Simulation summary

Al3CoNi2 [P4/mmm, #123] by MACE-MPA-0 (machine-learned potential) → cell volume per atom 11.9 Å^3/atom
Nb3Ti4Ge4 [Immm], on the lattice of Nb3Co4Ge4 by N12 → density of states within about 0.4 eV of the Fermi energy 0.654 states/eV per atom
AlCu2InSe4 [Aem2, #39] by DFT-LDA (remark: doubtful: it includes the strain energy of another functional's geometry) → ΔEf -0.47 eV/atom
Ba4Mg3Zn [P4/mmm], +2.4% biaxial strain in the (001) plane by r²SCAN → length of lattice vector a 4.352 Å, length of lattice vector c 17.10 Å, mass density 3.526 g cm⁻³, average nearest-neighbour interatomic distance 3.720 Å, shortest Zn–neighbor distance in the first coordination shell 3.628 Å, maximum first-shell Zn–neighbour separation r_max 3.628 Å
Cu2Ti [Cmcm, #63] by EAM (force field) (remark: doubtful: it relaxed to a cell whose proportions differ from the given one's by over 8%) → cell volume per atom 13.9 Å^3/atom
CuNb6Ni [Pm-3, #200] by HISS+SOC → calculated band-gap energy 0.00 eV
Cu3Fe6PdRu2 [P4/mmm, #123] by PET-OMat-S (machine-learned potential) → lowest zone-center optical phonon frequency (negative if imaginary) 51.21 cm⁻¹
SC16 AsGa, +2% uniaxial strain along [110], other dimensions held by bond-order (force field) → strain-induced change in total energy 1.738 meV atom⁻¹, tension-positive uniaxial stress 2.528 GPa